DFT results

Crystal; Case; Method; Remark; Result
amorphous In-Ga-Zn oxide (In:Ga:Zn = 2:1:3); "O atom (bonded to 1 In, 1 Ga and 1 Zn; 3.83 Å from the defect) at interstitial H (charge -1; as a hydroxyl; nearest metals Zn at 2.4 Å, Zn at 2.6 Å, In at 2.7 Å, In at 2.7 Å and Zn at 2.8 Å)"; DFT-r2SCAN; "such values missed their lab check; a learned potential made the glass; it may ionize in a larger cell; metals trap two of the electrons, and in HSE06 such forms are almost never as stable as charge +1; includes a lasting rearrangement of the glass"; "nuclear quadrupole coupling constant C_Q of ¹⁷O 4.47 MHz; quadrupolar asymmetry 0.86"
low-density non-crystalline InGaZnO4 (mass density 5.53 g/cm³); "O atom (bonded to 1 In, 1 Ga and 2 Zn; 2.90 Å from the defect) at an O vacancy holding one H (charge -1; as H on metal; the missing O was bonded to 1 Ga and 3 Zn; nearest metals Zn at 2.0 Å, Ga at 2.2 Å, Zn at 2.5 Å, Zn at 2.5 Å and Zn at 2.7 Å)"; LAK on r2SCAN geometries; "such values missed their lab check; a learned potential made the glass; it may ionize in a larger cell; metals trap two of the electrons, and in HSE06 such forms are almost never as stable as charge +1"; nuclear quadrupole coupling constant C_Q of ¹⁷O -2.23 MHz